First-principles data

## tetragonal Ti3Mn2Cu [P4/mmm], (001) surface, outermost layer Cu, subsurface Ti
r²SCAN results
work function Φ: 4.33 eV

## monoclinic TaS3 (tantalum trisulphide) [C2/m], (20-1) surface, outermost layer S, subsurface S, Ta, S, S and Ta
r2SCAN+rVV10 results
work function Φ: 5.98 eV

## tetragonal ordered Ba1.5Ca0.5Zn [P4mm], (101) surface, outermost layer Zn, subsurface Ba
r²SCAN results
work function Φ: 2.77 eV

## orthorhombic Ca3Au2Bi2 [Cmmm], (111) surface, outermost layer Au, subsurface Ca
r2SCAN+rVV10 results
work function Φ: 3.64 eV